According to r²SCAN, Cu (Fm-3m) (in shear on (001) along [100], other stresses relaxed) has a relative volume change at 1.4% shear strain of 0.0 %, a relative volume change at 3.5% shear strain of 0.1 %, a relative volume change at 7% shear strain of 0.4 %, a relative volume change at 8.8% shear strain of 0.6 %, a relative volume change at 10.5% shear strain of 0.8 % and a relative volume change at 11.2% shear strain of 0.9 %.